Computed values

We ran r2SCAN meta-GGA on vacancy-mediated migration of gold in Ta2C [No. 164] (occupying the Ta lattice site, associated with a missing Ta atom) and found that its μ(Au) in the lowest-energy state is 0 μ_B, its ΔV_rel (ground state) is -1.0 Å^3, its closest Au-C contact in the lowest-energy structure is 2.55 Å and its closest Au-Ta contact in the lowest-energy structure is 2.74 Å.